Computed values

AlN in P63mc, ordered alloy with Fe on 1 of 8 Al sites, wurtzite structure, neutral Al7FeN8 cell of symmetry P3m1, in tension along [0001], other stresses relaxed; r²SCAN; Cauchy stress at 15% tensile strain 40.9 GPa; Cauchy stress at 17.5% tensile strain 40.0 GPa
carbon (C) in Fd-3m, pulled along [111] under a steady isostatic pressure of 8 GPa, otherwise free to deform, stress and strain zeroed after pressurization; GGA-PBEsol; Cauchy stress at 1% tensile strain 12.3 GPa; Cauchy stress at 2.5% tensile strain 29.3 GPa; Cauchy stress at 5% tensile strain 53.9 GPa; Cauchy stress at 7.5% tensile strain 73.6 GPa; Cauchy stress at 10% tensile strain 87.9 GPa; Cauchy stress at 12.5% tensile strain 96.3 GPa